First-principles data

Within r2SCAN, AlGa5Sc6 [Immm, no. 71] is found to have an unscreened Drude plasma frequency ħω_p of 3.61 eV, a lowest bare plasma energy over all polarisations of 3.47 eV, a lowest plasmon energy ħω_pl of 14.41 eV, a plasmonic quality factor −ε1/ε2 at 633 nm of 0.06, a solar energy absorption of an opaque layer of 42 % and a luminous transmittance of a 10 nm thick film of 18 %.